DFT results

| compound | case | theory | remark | result |
|---|---|---|---|---|
| OH-terminated amorphous SiO2 (4.1 OH/nm²) | reaction O-H* + SiPh(OMe)3 → O-SiPh(OMe)2* + MeOH (first ligand exchange), 1.45 nm² simulation cell | r²SCAN+rVV10 | this method missed its lab check on barriers; one patch of a glass that a learned potential made | activation energy from the adsorbed state 1.30 eV; apparent activation energy (TS relative to the separated reactants) -0.16 eV; E_a,rev (from adsorbed products) 1.18 eV; E_a,overall incl. desorption (largest energy increase from any state to a later one) 1.30 eV |
| Ge(110) surface with its remaining dangling bonds terminated by H | reaction Si2H5* → SiH* + SiH4(g) (elimination from an adsorbed fragment; the group's SiH3 leaves with one of its own H atoms) at two bonded surface atoms (Ge-Si2H5 and Ge-H), 1.36 nm² simulation cell | ωB97M-V//r²SCAN+rVV10 with a CCSD(T) cluster correction | not checked against measurements | E_a 1.95 eV; E_a,rev (from adsorbed products) -0.02 eV; E_a,overall incl. desorption (largest energy increase from any state to a later one) 2.23 eV |
| otherwise hydrogen-covered silicon (001)-(2×1) surface with SB steps in the nonrebonded configuration | reaction C2H2(g) → C2H2* (addition to dangling bonds; one C atom bonds to each site) at two neighbouring atoms of a step's edge (bare Si and bare Si), 4.73 nm² simulation cell | HSE06-D3(BJ)//r²SCAN+rVV10 | r2SCAN+rVV10 missed its lab check on barriers; a spin crossing wasn't calculated | activation energy from the adsorbed state 0.04 eV; apparent activation energy (TS relative to the separated reactants) -0.95 eV; barrier for the reverse reaction 2.49 eV; overall reaction barrier, maximum energy rise from any state to a subsequent state 0.04 eV |
| amorphous Al2O3 with 7.2 OH per nm², carrying the product of O-H* + WCl5 → O-WCl4* + HCl | reaction WCl4* + H2 → WHCl3* + HCl, 1.11 nm² periodic slab model | ωB97M-V//r²SCAN+rVV10 | not checked against measurements; one patch of a glass that a learned potential made; the precursor's own reaction is doubtful; the slab has a lower form | activation barrier from the adsorbed state 1.23 eV; apparent barrier (transition state vs. separated reactants) 1.15 eV; energy change of reaction from isolated reactants to adsorbed products 0.37 eV; reaction energy from the separated reactants to the separated products 0.80 eV; desorption energy E_des of the gas-phase product 0.43 eV |
| Si0.5Ge0.5(100)-(2×1), with one H on each dimer atom | etch step (*Ge)2(*SiH)GeH + H2O(g) → (*Ge)(*SiH)GeH(OH) + *GeH (H2O breaking the Ge-Ge back bond), 1.22 nm² cell | r²SCAN+rVV10 | this method missed its lab check on barriers; one random arrangement of the alloy | activation energy from the adsorbed state 1.67 eV; energy of the transition state relative to the isolated reactants 1.42 eV; reverse activation barrier, E_a,rev 0.74 eV; overall activation energy, taken as the largest climb from any state to a later one 1.67 eV |
| β-Si3N4(0001) with 6.0 OH and 6.0 NH per nm² | reaction O-H* + HfCp2Me2 → O-Hf(C5H5)Me2* + CpH (HfCp2Me2 = bis(cyclopentadienyl)dimethylhafnium), 1.50 nm² cell | HSE06-D3(BJ)//r²SCAN+rVV10 | r2SCAN+rVV10 missed its lab check on barriers; the slab has a lower form | activation barrier from the adsorbed state 1.82 eV; apparent barrier (transition state vs. separated reactants) 1.04 eV |